Calculated properties

## ScPd$_{2}$Ga [Fm$\bar{3}$m], (110) surface plane, t$_{film}$ = 15.6 Å
PBEsol results
average DOS within approximately ±0.2 eV of the Fermi level: 0.538 states/eV per atom

## Ga3AlPSb3 [Pmm2], neutral P vacancy, 32-atom cell, from the pure elements
r2SCAN results
remark: doubtful
energy of formation: 3.51 eV

## TiNiSi-type MnCoGe, (010) surface plane, t$_{film}$ = 7.4 Å
PBEsol results
net spin moment: 1.31 μB/atom

## GeRhTe$_{3}$ [R$\bar{3}$], 2D form, 1 monolayer
r2SCAN+D3(BJ) results
formation energy: -0.21 eV per atom